DFT results

Fe2CoPb (space group #63) was studied in r2SCAN, where its total magnetic moment per atom equals 1.91 μB per atom.
Within HSE06, Th3TeO8 (space group #8) is found to have a theoretical lowest direct bandgap of 4.63 eV.
ScHf9N12 (001) (space group #10) was studied in r2SCAN, where its E_vac − E_F equals 3.48 eV.
BiInSe3 (space group #160) was studied in r2SCAN+rVV10, where its ΔE_f equals -0.55 eV/atom.
Within HSEsol, GdGe26Si26Bi (space group #160) is found to have a ΔE_f of 0.05 eV/atom.
Within r2SCAN, Ba2Pd3PtTl2In2 (space group #6) is found to have a volume of 25.3 Å^3/atom.
Within r2SCAN, Ta2Nb2C3As2 (space group #164) is found to have a D_calc of 10.13 g cm⁻³, a decomposition energy ΔE_d (compound minus competing phases) of 135 meV atom⁻¹, an atomization energy per atom of 6.91 eV/atom and a density of states at the Fermi level of 0.54 per eV per atom.
Within r2SCAN, Pd11AgSn2Te4 (space group #99) is found to have a total magnetic moment per atom of 0.00 μB per atom.
RbGa3F8 (space group #10) was studied in r2SCAN+rVV10, where its ΔE_f equals -2.71 eV/atom.
Within r2SCAN+rVV10, C (101) (space group #71) is found to have a valence band maximum below the vacuum level of 5.51 eV. As measured, C70 (fullerite) has an ionisation energy of 6.4 eV (UPS).
Zn2OS (space group #33) was studied in HSEsol, where its ΔE_f equals -1.23 eV/atom.
La4SbO4Cl2 (space group I4/mmm) was studied in r2SCAN+rVV10, where its total magnetic moment per atom equals 0.00 μB per atom.